First-principles data

monoclinic ordered Ta$_{0.125}$Nb$_{0.875}$As$_{0.25}$P$_{0.75}$ (Cm), Vac$_{\mathrm{As}}$[0] (next to 6 Nb), 32-site supercell, all Δμ = 0 relative to the elemental phases
functional: r2SCAN+SOC
remark: doubtful: it includes the strain energy of another functional's geometry
defect formation energy: 3.87 eV

tetragonal AlSr$_3$O$_4$F (I4/mcm), Ca$_{\mathrm{Sr}}$ (10-fold site), 1 out of 12
functional: WC
remark: doubtful: it includes the strain energy of another functional's geometry
substitution energy: 0.53 eV

hexagonal YFrPo$_2$ (P6$_3$/mmc), I$_{\mathrm{Po}}$, doped with 6.25% iodine
functional: DFT-PBEsol
remark: doubtful
net spin moment of the cell: 0.315 μB
largest spin moment on one atom: 0.034 μB

HfPt2Au, (110) film, about 12 Å thick, with Cu for the outermost Au
functional: DFT-HSE06
theoretical band gap: 0.00 eV

monoclinic GaAgSe$_2$O$_8$ (C2/m), S$_{\mathrm{Se}}$, 1 out of 8
functional: DFT-HSE06
theoretical widest gap near the Fermi level: 3.334 eV
theoretical gap between filled and empty levels: 3.334 eV

tetragonal La$_5$SiTe$_4$ (I4/m)
functional: r2SCAN+SOC
remark: doubtful: it includes the strain energy of another functional's geometry
energy of formation: -1.68 eV/atom

tetragonal VGeO$_4$ (I4$_1$md), (1 1 0) face, film 8.9 angstroms in thickness
functional: LDA+U
largest spin moment on one atom: 1.046 μB

BiSbSeTe2 (Cm), sheet, 2 layers
functional: rVV10
cleavage energy: 0.42 J/m2